{"compound": "BaYSe2F", "space_group": "#123", "method": "r2SCAN + SOC", "intrinsic electrical conductivity divided by the relaxation time at 900 K [×10¹⁸ per Ω m s]": 2.3e-05}